Simulation summary

According to r2SCAN+D3(BJ)-ATM, the BaSr$_2$Sc$_2$O$_6$(101) surface (#139) (8.0 Å slab) has a conduction band minimum below the vacuum level of 1.33 eV.